Simulation summary

At the r2SCAN level, ZrW₃N₄ in Pm-3m, #221 (remark: doubtful) shows a D(E) averaged from about 0.2 eV below to about 0.2 eV above E_F of 0.551 states/eV per atom.
According to PBEsol on HSE06 bands with spin–orbit coupling, tetragonal lead(II) titanate in P4mm, #99 (-1% (001) biaxial strain) has a Tr(μ_h)/3 at room temperature of 68.23 cm²/(V s), a hole mobility at room temperature averaged over directions in the strained plane of 85.73 cm²/(V s) and a hole drift mobility perpendicular to the plane of strain (T = 300 K) of 33.23 cm²/(V s).
According to PBEsol, L10 PdZn in P4/mmm, #123 (remark: without LO-TO splitting) has a highest Γ-point phonon frequency of 215 1/cm.
According to PBEsol, chalcopyrite magnesium germanium diarsenide has a bulk modulus B of 57 GPa.
At the PET-OMAD-S (machine-learned potential) level, antifluorite dilithium telluride shows a lowest optical-branch frequency at the BZ center (negative for an imaginary mode) of 252.5 1/cm.
At the PBEsol level, K7LiS4 in P-43m (remark: doubtful: the cell and its end members may not have kept one structure) shows an E_mix (ref. Li₂S and K₂S, both Fm-3m) of 71.18 meV per atom.
At the PET-MAD-S 1.6 (machine-learned potential) level, CaPb₂P₂ in P-3m1, #164 shows a Voigt–Reuss–Hill shear modulus of 13.86 GPa, a Young's modulus E in the Hill approximation of 36.45 GPa, a stiffness matrix element C11 of 76.37 GPa, a stiffness matrix element C12 of 25.93 GPa, a stiffness matrix element C13 of 17.06 GPa and a stiffness matrix element C33 of 40.45 GPa.
At the GFN1-xTB (tight binding) level, In2GaN3 in P-3m1 (+1% biaxial strain in the (0001) plane) (remark: without LO-TO splitting) shows a highest Γ-point phonon frequency of 352 1/cm.
At the EAM (force field) level, TaMo in Pm-3m, #221 (superlattice with 1/1 periodicity) shows an atomic volume of 16.7 Å³/atom.
According to PBE, TaW2Nb in Pmmm (remark: without LO-TO splitting) has a highest Γ-point phonon frequency of 247 1/cm.
At the LDA level, GaAl₂AsSb₂ in Cm, #8 (remark: doubtful: it includes the strain energy of another functional's geometry) shows a formation energy from the elements of -0.22 eV atom⁻¹.
At the r2SCAN level, CuIr in P4/mmm, #123 shows a D(E) averaged from about 0.4 eV below to about 0.4 eV above E_F of 1.312 states/eV per atom and an alloy formation energy referenced to the Fm-3m phases of iridium and copper of 258.1 meV per atom.